Simulation summary

## In₅As₃Se₃ (space group Pmm2)
HSE06 with spin-orbit coupling where it matters, at 300 K results
HSE06 electron DOS mass: 0.09 m₀